Within HSE, SrLaEuNbO6 (P-1) (remark: with a line 90% as strong at 151 cm⁻¹) is found to have a frequency of the strongest infrared line in HSE06 of 308 cm⁻¹. LiHgVO4 (Cmcm) (temperature: 300, grain: 50) was studied in Boltzmann equation in the hybrid HSE06, where its mean lattice thermal conductivity at 300 K by the Boltzmann equation in HSE06 equals 2.35 W/(m K), its lattice thermal conductivity in its worst direction at 300 K by the Boltzmann equation in HSE06 equals 1.29 W/(m K), its ratio of the best direction's lattice thermal conductivity to the worst's at 300 K by the Boltzmann equation in HSE06 equals 2.29, its mean width of the phonons, as a share of their frequency, at 300 K by the Boltzmann equation in HSE06 equals 6.10 %, its share of the lattice thermal conductivity that is tunnelling between modes at 300 K by the Boltzmann equation in HSE06 equals 11.36 % and its mean lattice thermal conductivity in HSE06 at 300 K in grains of 50 nm equals 1.7 W/(m K).